{"compound": "TiSnPtS₆", "space_group": "#146", "system": "-1% equibiaxial strain in (0001)", "method": "rev-vdW-DF2", "orientationally averaged effective hole mass (harmonic average) [m0]": 1.131, "E(ε) − E(0) [meV atom⁻¹]": 1.830, "average in-plane normal stress (+ tensile, − compressive) [GPa]": -1.344}